crystal, space group, case, method, remark, result
amorphous InGaZnO_x (In/Ga/Zn molar ratio 2/3/1), -, "O atom (bonded to 1 In and 2 Ga; 3.38 Å from the defect) at an O vacancy holding two H (charge +2; as one H on metal and a hydroxyl; the missing O was bonded to 2 In and 2 Ga; nearest metals Ga at 1.9 Å, Ga at 2.4 Å, In at 2.5 Å, In at 3.0 Å and In at 3.4 Å)", HSE06 on r2SCAN geometries, such values missed their lab check; a learned potential made the glass, quadrupole coupling C_Q of ¹⁷O 5.26 MHz
bixbyite Sc2O3, -, "Ru substitutional on Sc, Wyckoff 8a site, 6-fold coordinated by O, mean neighbour distance 2.12 Å", hybrid DFT (HSE06), -, highest stable charge 2 e
H-terminated AlN(0001) apart from the reaction site, -, "reaction H2(g) + C2H5* → H* + C2H6(g) (exchange with a surface group; the molecule's H atom bonds to the surface group's C atom, and the rest of the molecule stays on the surface) at a surface Al atom, θ(H) = 3/4, H adsorbed on a neighbouring Al atom, in-plane cell area 1.00 nm²", ωB97M-V//r2SCAN+rVV10, not checked against measurements; a higher saddle may lie on the way, activation barrier (from the adsorbed state) 1.10 eV; transition-state energy (relative to the separated reactants) 0.69 eV
single rhenium atom on free-standing graphene with a V2(555-777) defect, -, at its adsorption site, r2SCAN+rVV10, this method missed its lab check, distance from the sheet's mid-plane 1.07 Å
gas-phase proton-transfer reaction Ta(CH3)2(NH2)Cl2 + NH3 → Ta(CH3)(NH2)2Cl2 + CH4, -, -, transition-state theory with Eckart tunneling on r2SCAN-D4//ωB97X-D3(BJ), the same calculation in ωB97M-V missed its lab check on rates, "log10 of the rate constant in cm³ molecule⁻¹ s⁻¹ (100 °C, high-pressure limit) -20.2; log10 of the rate constant in cm³ molecule⁻¹ s⁻¹ (200 °C, high-pressure limit) -19.0; log10 of the rate constant in cm³ molecule⁻¹ s⁻¹ (300 °C, high-pressure limit) -18.1; log10 of the rate constant in cm³ molecule⁻¹ s⁻¹ (400 °C, high-pressure limit) -17.4"
Ca on Ga's site with added H near the interface of Si3N4 on the polar faces of GaN, -, "3.0 Å deep in GaN, interface 1, Ga-face (0001) GaN/Si3N4", hybrid DFT (HSE06), one site in one model; its depth differs with its charge; not checked against measurements, binding energy (positive if bound) relative to a free H atom (charge 0 before and after) 4.64 eV; binding energy (positive if bound) relative to a free H atom (Fermi level at the VBM of GaN) 4.64 eV; binding energy (positive if bound) relative to a free H atom (Fermi level at mid-gap of GaN) 3.72 eV; binding energy (positive if bound) relative to a free H atom (Fermi level at the CBM of GaN) 2.11 eV
a Si dangling bond (backed by two Si and one O) near the interface of HfO2/SiO2 on Si(001) (model 2), -, "0.5 Å into the Si from interface 1, the upper (001) face of Si against SiO2, total charge -1, reaction: Si-H + H in a bond of the channel → bare Si + H2", hybrid DFT (HSE06), one path at one site in one model; the bonds that change differ from those named; an end point may not be fully relaxed; the products have a lower arrangement; this method missed its lab check, "energy of the final state relative to the neutral dangling bond alone, H2 in the gas and an electron at the conduction edge of Si 0.08 eV"
unmodified rhodium (111), -, "ordered monolayer of the alcohol C4H10O (R-OH → RO* + ½ H2, R = butyl), packing density 5.36 molecules/nm², 1 per supercell", rev-vdW-DF2, this kind of calculation missed its lab check; such tilts were far too large, tilt of the tails from the surface normal 30 degrees
decomposition of CH3CH(CH3)OH* to CH3CH(CH3)O* + H* over Ru(0001) in the presence of coadsorbed cyclopentadienyl (Cp) at 1.9 nm⁻², -, 1.59 nm² surface supercell, RPBE//rev-vdW-DF2, the clean surface's cell may differ in width, "energy of the transition state less that on the clean surface, both relative to the gas 0.12 eV"
indium aluminum phosphide InAl3P4, P-43m, "B substitutional on P, chemically ordered alloy", DFT (r2SCAN), the spin is unsure, "unpaired electrons (charge +1) 3; unpaired electrons (charge -1) 1; unpaired electrons (charge -2) 0.0; local moment on the B atom (charge +1, in its PAW sphere) 0.65 μB; local moment on the B atom (charge -1, in its PAW sphere) 0.20 μB"
"Br-substituted 2H-MoTe2 (P63/mmc, 6.25% of the Te sublattice, 1.6×10²¹ dopants/cm³)", -, "bulk layered material, dopants in the neutral charge state, periodically repeated, pristine-host r2SCAN+rVV10 cell, Cs (m) point symmetry at the dopant site, without SOC", TASK on r2SCAN+rVV10 geometries, "not checked against measurements; another form is close in energy, and other methods may prefer it", energy of the conduction valley at K relative to the band edge (undoped host) 0.027 eV; depth of the valence valley at K below the valence band edge (undoped host) 0.038 eV; change on doping in the depth of the valence valley at K below the valence band edge -0.042 eV
Ti3SiC2, P63/mmc, "H migration by the interstitial mechanism, no tunneling, in the fastest direction, within the (001) plane, under 1 bar of H2, as if the solution stayed dilute and no compound formed", PBEsol + harmonic transition-state theory on rescaled r2SCAN geometries and vibrations, not checked against measurements, log10 of the permeability in atoms/(m s) (100 °C) 11.7; log10 of the permeability in atoms/(m s) (400 °C) 14.9; log10 of the permeability in atoms/(m s) (800 °C) 16.5